crystal & space group & system & theory & remark & result \\
\hline
clean TiN(100) surface & - & C atom (in C5H9O2; bonded to 4 C) of reacted tBuCOOH (split into C5H9O2 (on Ti) and H (on Ti)), surface concentration Γ = 0.86 nm⁻² & RPBE ΔSCF on r2SCAN+rVV10 geometries & not checked against measurements; other products may be lower; the hole is probably overscreened in this small cell; a charge-transfer final state, so the main line may lie higher & core-level C 1s binding-energy shift (relative to C bonded to 4 C in gaseous tBuCOOH, after adding the adsorbate-free surface's work function) -2.35 eV \\
amorphous In-Ga-Zn oxide (In:Ga:Zn = 3:1:1) & - & In atom (bonded to 5 O at 2.02 to 2.48 Å), defect-free, quenched sample 4 & r2SCAN with semicore states & such values missed their lab check, which had only other elements; a learned potential made the glass & ¹¹⁵In quadrupolar coupling constant C_Q -283 MHz \\
cyclo-[C(C(C)(CH))CCC(CH₃)(O)CHCH] on Ru(101̄1) & - & - & RPBE//rev-vdW-DF2 & the same calculation in rev-vdW-DF2 missed its lab check & formation energy taking CH₄(g), H₂O(g) and H₂(g) as reference states 13.53 eV \\
rhombohedral indium gallium zinc oxide & R3m & substitutional chromium impurity at the indium site (Cr_In), chemically ordered model, uncharged defect, 3 unpaired e⁻ & DFT-HSE06 & - & smallest eigenvalue of the on-site force-constant matrix of Cr 16.3 eV/Å²; middle eigenvalue of the on-site force-constant matrix of Cr 20.1 eV/Å²; largest eigenvalue of the on-site force-constant matrix of Cr 20.1 eV/Å² \\
gaseous TiCl3 & - & name: titanium trichloride & B2GP-PLYP-D3(BJ)//ωB97X-D3(BJ) & not checked against measurements & ionization energy (adiabatic) 8.76 eV; EA (vertical) 1.55 eV; AEA 2.00 eV; negative-ion vertical detachment energy 2.48 eV \\
gas-phase dissociative electron attachment e⁻ + AsMe2(NCO) → AsMe(NCO) + CH3⁻ & - & - & CCSD(T)//ωB97X-D3(BJ) & not checked against measurements & thermodynamic threshold (T = 0 K) 2.67 eV \\
lone K atom on a substrate-free pristine 1H-MoS₂ single layer & - & as adsorbed & r2SCAN+rVV10 & - & Bader charge of K 0.90 e; shortest K-S distance 3.10 Å \\
TiSi2 & Fddd & free-standing 1.07 nm thick (001) film, with a the shortest axis and c the longest, 5 atomic layers, with 5.1 F atoms/nm² adsorbed in an ordered layer on the top face & PBEsol on rescaled r2SCAN geometries & - & N(EF) per atom of the conductor 0.319 states/(eV atom) \\